First-principles data

At the DFT-r2SCAN level, Ni₂B on diamond (111) shows an interface energy E_int of 3.69 J/m^2.
At the r²SCAN+rVV10 with HSE06 band edges level, a film of cubic CdSe (111)A on rhombohedral GeSb₂Te₄ (0001) shows a valence-band edge of CdSe above that of GeSb₂Te₄ of -0.45 eV.